First-principles data

According to GFN1-xTB (tight binding), Ge$_{5}$Si in P31m has a calculated electronic gap between occupied and empty levels of 0.100 eV.